At the r²SCAN molecular dynamics level, the recoil ejection of SiH3 from the surface of Si(110), with one H on each top Si atom, then modified (added H: 3.2 per nm²) (kick along the outward normal to the group SiH3 as a whole, which has 1 Si-Si bond to the surface and whose Si lies 0.91 Å below the highest atom, 1.25 nm² cell at 0 K, one trajectory after a recoil of 4.1 eV) shows a largest force drawing SiH₃ back toward the surface of 1.97 eV/Å, a vertical displacement of SiH₃ at maximum force of 0.73 Å, an ejection angle from the surface normal as the SiH₃ clears the surface of 35 deg, a lateral center-of-mass kinetic energy of SiH₃ upon detachment from the surface of 0.15 eV, a kinetic energy of SiH₃ in its center-of-mass frame as it clears the surface of 0.00 eV and a kinetic energy Ek of the slab as the SiH₃ comes free of the surface of 0.34 eV.